Compound; Space group; Case; Theory; Remark; Result; experimental value
wurtzite zinc sulfide; P6₃mc, No. 186; +4.5% shear deformation between [0001] and [11-20]; r2SCAN; -; "mean lattice thermal conductivity at 300 K 32.30 W/(m K); lattice thermal conductivity across the c axis at 300 K 32.22 W/(m K); lattice thermal conductivity along the c axis at 300 K 32.45 W/(m K); mean lattice thermal conductivity at 300 K with a single isotope of each element 35.42 W/(m K)"; "unstrained ZnS (cubic, F-43m): thermal conductivity = 0.27 W/(cm K) (300 K); unstrained ZnS (wurtzite, P63mc): thermal conductivity = 27 W/(m K) (in the basal plane); unstrained ZnS (zincblende, F-43m): thermal conductivity = 0.264 W/(cm K) (273 K)"
ordered Sr₀.₇₅Ca₀.₂₅H₂; I4/mmm, No. 139; -; SevenNet-0 (machine-learned potential); -; "shear modulus (Hill average) 22.85 GPa; Young's modulus (Hill average) 56.23 GPa; elastic constant C11 64.82 GPa; elastic constant C12 20.06 GPa; elastic constant C13 19.85 GPa; elastic constant C33 63.78 GPa"; -
ScTa3; P63/mmc; -; HSE06; -; volume 19.8 Å³/atom; -
C₂N₃Ta₄V; P3m1, No. 156; -; PBEsol; -; volume 10.5 Å³/atom; -
Zr2MnB4; Immm; -; HSE06; doubtful; formation energy -0.49 eV/atom; -
As₂BaNa₂Sr; P-4m2, No. 115; -; r²SCAN+D3(BJ); -; mean electron effective mass 0.22 m_e; -
CdPd₂Zn₆; P-62m, No. 189; -; PBEsol; -; lowest optical phonon at the zone centre (negative if imaginary) 27.20 cm⁻¹; -
CrCu3As2; P-4m2; -; PBEsol; -; bulk modulus 124 GPa; -
Ni₂ScSi₂; I4/mmm, No. 139; -; vdW-DF-C09; -; formation energy -0.84 eV/atom; -
tetragonal platinum(II) sulfide; -; -; PET-OMAD-S (machine-learned potential); -; bulk modulus 135 GPa; -
ordered HgS₀.₄Te₀.₆; Imm2, No. 44; -; PBEsol; "metallic, and in good metals electrons carry most of the heat; the lattice part leaves out scattering by electrons, so may be too high"; "lowest optical phonon at the zone centre (negative if imaginary) 16.98 cm⁻¹; mean lattice thermal conductivity at 300 K 0.757 W/(m K); mean lattice thermal conductivity at 300 K with a single isotope of each element 0.759 W/(m K)"; -
InPd; P2₁3, No. 198; -; CHGNet 0.3.0 (machine-learned potential); -; volume 18.6 Å³/atom; -
LaCuSi3; Fmm2; -; PET-OMAD-S (machine-learned potential); -; volume 17.1 Å³/atom; -
Be₂Bi₂LiNa; P-3m1, No. 164; -; r2SCAN; -; mean electron effective mass 0.29 m_e; -
PbSi₅Sn₂; Cm, No. 8; -; HSE06; -; volume 25.6 Å³/atom; -
PbTiF6; Fm-3m; -; HSEsol; without LO-TO splitting; highest zone-center phonon frequency 652 cm-1; -
Cd₂Pb₂S₃Te; Pm, No. 6; ε_[010] = +1.5%, uniaxial; r²SCAN+SOC; -; volume 30.4 Å³/atom; -
La2PdIrMg4; Amm2; on the lattice of La2PdIrIn4; r²SCAN+SOC; -; density of states within about 0.2 eV of the Fermi level 0.641 states/eV per atom; -
LiNSTh; R-3m, No. 166; -; r2SCAN; -; mean electron effective mass 0.72 m_e; -
NaInF2Cl2; P4/mmm; -; HSE06; -; "calculated smallest direct gap 4.844 eV; median energy of the optical transitions 11.25 eV"; -
Br₆LiRb₂Rh; P-3m1, No. 164; -; PBEsol; -; volume 29.3 Å³/atom; -
Cu3Cd; Pm-3m; -; r²SCAN+rVV10+SOC; -; volume 13.3 Å³/atom; -
Pd₅Ru; P-62m, No. 189; -; r2SCAN; -; lattice constant c 4.514 Å; -
F₆In₂Zr; P-3m1, No. 164; -; DD-RSH-CAM; -; calculated band gap 4.81 eV; -
Al₂GaSb₃; I-4m2, No. 119; -; HSE06; -; calculated smallest direct gap 1.379 eV; -
Mg₅Pd; P-62m, No. 189; -; PBEsol; -; "density of states within about 0.2 eV of the Fermi level 0.372 states/eV per atom; Drude plasma energy (mean over directions) 6.683 eV; Drude plasma energy (in the basal plane) 6.658 eV; Drude plasma energy (along c) 6.734 eV; resistivity times mean free path, ρλ (mean over directions) 10.52 10⁻¹⁶ Ω m²; resistivity times mean free path, ρλ (in the basal plane) 10.45 10⁻¹⁶ Ω m²"; -
AlF₆K₂; P-3m1, No. 164; -; BEEF-vdW; without LO-TO splitting; highest zone-center phonon frequency 522 cm-1; -
Hg₂SeTe₂Zn; Cm, No. 8; -; PET-OMat-S (machine-learned potential); -; "lowest optical phonon at the zone centre (negative if imaginary) 23.33 cm⁻¹; mean lattice thermal conductivity at 300 K 1.032 W/(m K); mean lattice thermal conductivity at 300 K with a single isotope of each element 1.034 W/(m K)"; -
defect chalcopyrite CdGa2S4; I-4; -; PET-OMAD-S (machine-learned potential); -; "shear modulus (Hill average) 22.51 GPa; Young's modulus (Hill average) 56.82 GPa; elastic constant C11 59.41 GPa; elastic constant C12 26.12 GPa; elastic constant C13 32.74 GPa; elastic constant C33 56.63 GPa"; -
CsIBr₂ (cesium dibromoiodide); P6₃/mmc, No. 194; -; PBEsol; -; elastic constant C44 -0.27 GPa; -
alpha-Sn; Fd-3m; +6.75% shear strain between [110] and [001]; HSE12s; -; density of states within about 0.2 eV of the Fermi level 0.042 states/eV per atom; -
Hf₂S₆Ti; P-3m1, No. 164; biaxially strained by -2% in the (0001) plane; MACE-MPA-0+D3(BJ) (machine-learned potential); without LO-TO splitting; highest zone-center phonon frequency 360 cm-1; -